BiKO2 (R-3m, #166) / GGA-PBE / hole mass (harmonic mean over directions): 2.540 m_e / shear modulus (Hill average): 37.17 GPa / Young's modulus (Hill average): 94.18 GPa / elastic constant C11: 135.2 GPa / elastic constant C12: 45.20 GPa
InO3Sc (R3c, #161), +1.5% biaxial strain in the (10-10) plane / TPSS / hole mass (harmonic mean over directions): 1.784 m_e
Ba2BiSbO6 (Fm-3m), +2% uniaxial strain along [111], other dimensions held / GGA-PBE / hole mass (harmonic mean over directions): 0.716 m_e / energy relative to the unstrained cell: 3.129 meV/atom / uniaxial stress, positive in tension: 3.242 GPa
K2TaSbO6 (P4/mmm), +3% uniaxial strain along [110] / r²SCAN (remark: doubtful) / hole mass (harmonic mean over directions): 1.225 m_e
ScB2N3 (Fmm2) / LAK / hole mass (harmonic mean over directions): 1.185 m_e
GeC (P3m1) / r²SCAN / hole mass (harmonic mean over directions): 0.437 m_e
Al2O6SnSr (R32, #155) / TPSS (remark: doubtful) / hole mass (harmonic mean over directions): 2.224 m_e
CaVAsO6 (Cm), -0.5% biaxial strain in the (001) plane / GGA-PBEsol (remark: doubtful) / hole mass (harmonic mean over directions): 5.932 m_e
AlGaIn4P6 (P3m1, #156) / DFT-LDA / hole mass (harmonic mean over directions): 0.199 m_e
S2Se3Sn3Te (R3, #146) / GGA-PBE / hole mass (harmonic mean over directions): 0.608 m_e
ordered W0.5Mo0.5S0.25Se1.75 (P3m1, #156), -0.8% biaxial strain in the (0001) plane / PBE+D3(BJ) / hole mass (harmonic mean over directions): 1.169 m_e / energy relative to the unstrained cell: 1.963 meV/atom / mean in-plane stress, positive in tension: -1.929 GPa
antimony triiodide (P63, #173), -1.2% uniaxial strain along [11-20] / GLLB-SC / hole mass (harmonic mean over directions): 2.642 m_e
AlInO3 (R3c, #161), -0.8% biaxial strain in the (0001) plane / GGA-PBEsol / hole mass (harmonic mean over directions): 2.304 m_e / energy relative to the unstrained cell: 2.088 meV/atom / mean in-plane stress, positive in tension: -3.801 GPa
ordered Ba0.5Sr0.5ZrO3 (Imm2, #44), at 16 GPa / DFT-LDA (remark: doubtful) / hole mass (harmonic mean over directions): 7.369 m_e
hexagonal cadmium telluride (P63mc, #186) / SCAN / hole mass (harmonic mean over directions): 0.215 m_e [experimental value: CdTe (F-43m): hole mass 0.72 m_e]
Ge2HfSiN4O2 (P1), +2% uniaxial strain along [010], other dimensions held / GGA-PBE / hole mass (harmonic mean over directions): 2.792 m_e / uniaxial stress, positive in tension: 3.420 GPa
cubic lead(II) fluoride, -2.4% biaxial strain in the (001) plane / GGA-PBE / hole mass (harmonic mean over directions): 3.761 m_e / energy relative to the unstrained cell: 7.537 meV/atom / mean in-plane stress, positive in tension: -2.573 GPa
Cu2Cd3P10 (R3m) / WC / hole mass (harmonic mean over directions): 0.306 m_e
tausonite (STO), +2% uniaxial strain along [110] / PW91 / hole mass (harmonic mean over directions): 1.211 m_e / energy relative to the unstrained cell: 3.831 meV/atom / uniaxial stress, positive in tension: 5.209 GPa
pyrochlore Mn2O7Y2, +1.5% biaxial strain in the (001) plane / GGA-PBEsol (remark: doubtful) / hole mass (harmonic mean over directions): 1.925 m_e
ordered Ba0.25Sr0.75SiN2 (Cm, #8), +1.5% biaxial strain in the (001) plane / GGA-PBEsol / hole mass (harmonic mean over directions): 0.832 m_e / energy relative to the unstrained cell: 4.230 meV/atom / mean in-plane stress, positive in tension: 3.249 GPa
ordered Sc0.5Al0.5YN2 (P4mm, #99) / TPSS (remark: doubtful: the gap is so narrow that the bands may be inverted) / hole mass (harmonic mean over directions): 0.399 m_e
K2NiF4-type O4Sr2Zr, -4.5% biaxial strain in the (001) plane, other dimensions held / BLYP / hole mass (harmonic mean over directions): 1.429 m_e / energy relative to the unstrained cell: 63.73 meV/atom / mean in-plane stress, positive in tension: -15.82 GPa
RuO4 (P-43n), at 0.5 GPa / r2SCAN+rVV10 / hole mass (harmonic mean over directions): 3.388 m_e